Crystal & System & Functional & Mean length of the bonds involved in the stretch [Å] & Interatomic force constant along the bond axis, from the Cartesian Hessian [eV/Å²] \\
\hline
low-cristobalite SiO$_{2}$(101) (single-silanol coverage: 4.9 nm⁻²) & band of the O-H stretch of OH bonded to Hf (the 3rd highest in wavenumber of 3 such; one mode per cell) at the reacting site before the step Hf-O-H* + Hf(NMe2)4 → Hf-O-Hf(NMe2)3* + HNMe2 (earlier: HfCl4 binds at O-H and loses Cl as HCl, then H2O replaces the grafted group's Cl with OH, releasing HCl (three times)), in-plane cell area of 1.6 nm² & r2SCAN+rVV10 & 0.962 & 49.6 \\